{"formula": "an O vacancy holding one H in amorphous In-Zn oxide (In:Zn = 1:3)", "case": "mean over sites, Fermi level at the conduction band minimum, against ½O2 and ½H2", "xc": "HSE06 (relaxed in HSE06)", "remark": "a learned potential made the glass; not checked against measurements; some of its traps are shallow in r2SCAN, and may ionise in a larger cell", "formation energy in charge state -1 [eV]": 4.86}
{"formula": "PO(ads) on Ir(211)", "xc": "r2SCAN+rVV10//rev-vdW-DF2", "remark": "the same calculation in rev-vdW-DF2 missed its lab check", "E_form (ref. H2O(g), PH3(g), H2(g)) [eV]": -2.91}
{"formula": "interstitial F in amorphous In-Ga oxide (In:Ga = 1:5)", "case": "at a site where it rests at charge -1 as a fluoride ion, with F bonded to Ga at 1.95 Å, In at 2.30 Å, Fermi level at the conduction band minimum, against ½F2", "xc": "HISS", "remark": "a learned potential made the glass; not checked against measurements; one site in one model", "formation energy in charge state -1 [eV]": -4.00}
{"formula": "interstitial Cl in amorphous Ga2O3", "case": "at a site where it rests at charge -1 as a chloride ion, with Cl bonded to Ga at 2.30 Å, Fermi level at the conduction band minimum, against ½Cl2", "xc": "r2SCAN", "remark": "a learned potential made the glass; not checked against measurements; one site in one model", "formation energy in charge state -1 [eV]": -1.06}
{"formula": "Cl on O's site in amorphous InGaZnO4 (cooled at 270 K/ps)", "case": "at an O site originally bonded to Ga at 1.83 Å, Zn at 2.02 Å, In at 2.14 Å, In at 2.21 Å, Fermi level at the conduction band minimum, against ½Cl2 and ½O2", "xc": "HSE06", "remark": "a learned potential made the glass; not checked against measurements; one site in one model; includes a lasting rearrangement of the glass", "formation energy in charge state -1 [eV]": 3.72}
{"formula": "CH3C(CH2)C(CH3)CH3(ads) on Ru(0001)", "xc": "optB88-vdW//rev-vdW-DF2", "remark": "the same calculation in rev-vdW-DF2 missed its lab check", "formation energy referenced to gas-phase CH4 and H2 [eV]": 3.34}
{"formula": "oxygen vacancy near the a-SiO2/a-InGaZnO4 interface", "case": "6.3 Å into the amorphous InGaZnO4 from interface 2, at a site bonded to 2 In + 2 Zn, Fermi level at the VBM of amorphous InGaZnO4, against O2 molecules", "xc": "HISS", "remark": "one site in one model; not converged with the cell's size; an unsure charge correction; a lower structure may be missing; not checked against measurements", "defect formation energy in charge state +2 [eV]": -3.34}
{"formula": "CH3C(CH2)CH2(ads) on TiN(100) with N/Ti termination", "xc": "r2SCAN+rVV10//rev-vdW-DF2", "remark": "the same calculation in rev-vdW-DF2 missed its lab check", "formation energy referenced to gas-phase CH4 and H2 [eV]": 3.04}
{"formula": "interstitial F in amorphous In-Ga-Zn oxide (In:Ga:Zn = 1:1:2)", "case": "at a site where it rests at charge -1 as a fluoride ion, with F bonded to Zn at 2.01 Å, In at 2.16 Å, Fermi level at the conduction band minimum, against ½F2", "xc": "HSE06 (relaxed in HSE06)", "remark": "a learned potential made the glass; not checked against measurements; one site in one model", "formation energy in charge state -1 [eV]": -3.57}
{"formula": "F_i in a-In-Ga-Zn-O (In:Ga:Zn = 3:1:2)", "case": "at a site where it rests at charge -1 as a fluoride ion, with F bonded to In at 2.26 Å, In at 2.27 Å, In at 2.48 Å, Fermi level at the conduction band minimum, against ½F2", "xc": "DD-PBE0", "remark": "a learned potential made the glass; not checked against measurements; one site in one model; includes a lasting rearrangement of the glass", "formation energy in charge state -1 [eV]": -3.05}
{"formula": "an N vacancy near the interface of Si4O5N2 on Si(001)", "case": "1.7 Å into the amorphous Si4O5N2 from interface 1, at a site bonded to 3 Si, Fermi level at the VBM of Si, against N2 molecules", "xc": "HSE06", "remark": "one site in one model; not checked against measurements", "defect formation energy in charge state +1 [eV]": 3.57}
{"formula": "SiClCH3 on the Si-terminated C49-TiSi2(021) surface (a < c < b)", "xc": "rev-vdW-DF2", "remark": "this method missed its lab check", "formation energy w.r.t. CH4(g) + SiH4(g) + HCl(g) + H2(g) [eV]": -1.35}